Crystal	Symmetry	Case	Functional	Remark	Result
Ba1 Cu2 Se6 Te2	P-1	-	r²SCAN+rVV10 shifted to the HSE06 gap	-	direct contribution to the absorption coefficient at 589 nm 32 per μm
Au2 Ir1 Mg4	R-3m	-	r2SCAN	-	electric field gradient V_zz at Ir -3.89 ×10²¹ V/m²; η of the EFG at Ir 0.00; Ir quadrupolar coupling magnitude 76.7 MHz; highest ν_NQR(Ir) 38.3 MHz; electric field gradient V_zz at Au -5.42 ×10²¹ V/m²; η of the EFG at Au 0.00
Au2 Ba1 Se2	I41/amd	Au-197 Mossbauer data	r²SCAN+rVV10	-	gold quadrupole splitting Δ -4.78 mm/s; electric field gradient V_zz at Au -44.6 ×10²¹ V/m²; η of the EFG at Au 0.26
Bi7 F11 O5	C2	p-type conduction	r²SCAN + SOC	The holes are so heavy that they may hop rather than move in bands, which the calculation assumes	maximum PF/τ at 900 K 8.8 ×10¹⁰ W/(m K² s)
half-Heusler TiRhSb	F-43m	-	HSE06 + SOC	-	intrinsic Seebeck coefficient at 900 K with DOS scattering 665 μV/K
Cd5 O6 Zn1	C2/m	-	r2SCAN	-	Cd root mean square displacement (1D RMSD) at 298 K 0.077 angstrom; Zn root mean square displacement (1D RMSD) at 298 K 0.090 angstrom; O root mean square displacement (1D RMSD) at 298 K 0.092 angstrom
Au1 F5 Ni1	C2/c	-	r²SCAN+U	-	electric field gradient V_zz at Au -27.2 ×10²¹ V/m²; η of the EFG at Au 0.44
gamma-lithium beryllium silicate	-	-	r2SCAN	-	hole-polaron mass m_pol 9.5 m₀
SrAuGe	Pmmm	197Au Mössbauer spectrum	r2SCAN	-	gold quadrupole splitting Δ 4.70 mm/s; electric field gradient V_zz at Au 44.0 ×10²¹ V/m²; η of the EFG at Au 0.22
Zr4Os2N	Fd-3m	189Os Mössbauer spectrum	r2SCAN	-	Os Mössbauer quadrupole coupling constant e²qQ -2.17 mm/s; electric field gradient V_zz at Os -3.05 ×10²¹ V/m²; η of the EFG at Os 0.00
Ir1 La4 P1 Te2	P2/m	-	r²SCAN+rVV10	-	electric field gradient V_zz at Ir 36.9 ×10²¹ V/m²; η of the EFG at Ir 0.15; Ir quadrupolar coupling magnitude 728 MHz; highest ν_NQR(Ir) 365 MHz
cubic Fe(110)/SiO2(110) [I-42d] stack	-	-	r²SCAN+rVV10	this method failed a lab check: work of separation	work of separation W_sep 0.90 J/m2